Simulation summary

When S substituting for Se (SSe) (site 3 of 4) in niobium molybdenum selenide (NbMo3Se8) (Pmm2) (site fraction 1/16) is calculated with PBE+D3(BJ), the substitution energy E_sub is -0.43 eV. When Zn substituting for Al (ZnAl) in Mo-Pt-Al compound Mo6PtAl (Pm-3) (site fraction 1/4) is calculated with DFT (PBE), the substitution energy E_sub is 1.07 eV. When N substituting for C (NC) (next to 3 Mo and 3 Ti) in titanium molybdenum aluminum carbide (TiMo3Al2C2) (P3m1) (site fraction 1/8) is calculated with DFT (PBEsol), the substitution energy E_sub is -1.25 eV. We ran DFT (PBEsol) on N substituting for C (site 2 of 3) in SnGe2C3 (Cc) (1 in 18) (remark: doubtful) and found that its substitution energy E_sub is -0.28 eV. When P substituting for C in HfTiCSi (Pmc21) (1 in 8) is calculated with DFT (PBE), the substitution energy E_sub is -1.22 eV. We ran DFT (PBE) on Zr substituting for Y (ZrY) (site 2 of 2) in yttrium tantalum niobium oxide (Y2TaNbO8) (C2) (site fraction 1/4) and found that its substitution energy E_sub is 2.17 eV. We ran MACE-MPA-0+D3(BJ) (machine-learned potential) on Ge substituting for Bi (GeBi) in BiPO5 (Cc) (site fraction 1/6) and found that its substitution energy E_sub is 1.02 eV. When Sb substituting for P (SbP) in Ir2P (diiridium phosphide) (Fm-3m) (site fraction 1/8) is calculated with r2SCAN meta-GGA, the substitution energy E_sub is 2.37 eV. When Sb substituting for Si (SbSi) (site 2 of 3) in a sheet of Si3H (site fraction 1/24) is calculated with MACE-MPA-0 (machine-learned potential), the substitution energy E_sub is 0.98 eV. We ran DFT (PBE) on O substituting for N (ON) in willemite-II trisilicon tetranitride (site fraction 1/16) and found that its substitution energy E_sub is 0.82 eV. We ran PET-OMat-S+D3(BJ) (machine-learned potential) on Al substituting for Si in Ge3Si3N8 (R3) (1 in 6) and found that its substitution energy E_sub is 0.63 eV. We ran PET-OMat-S (machine-learned potential) on Pb substituting for Al (PbAl) in Ti-Co-Al compound TiCo4Al (F-43m) (site fraction 1/4) and found that its substitution energy E_sub is 2.02 eV. We ran DFT (PBE) on Ti substituting for Al (TiAl) in α-aluminum(III) oxide (site fraction 1/16) and found that its substitution energy E_sub is 1.48 eV. When S substituting for N (SN) in calcium indium nitride (Ca2InN) (P21/m) (site fraction 1/8) is calculated with DFT (PBE), the substitution energy E_sub is -2.20 eV. We ran DFT-LDA on N substituting for C (NC) (next to 4 Si) in SiGeC2 (P-4m2) (site fraction 1/16) (remark: doubtful: it includes the strain energy of another functional's geometry) and found that its substitution energy E_sub is -0.78 eV. When a substitutional Ta impurity (TaPa) in fcc protactinium metal (site fraction 1/27) is calculated with MACE-MPA-0 (machine-learned potential), the substitution energy E_sub is 0.71 eV.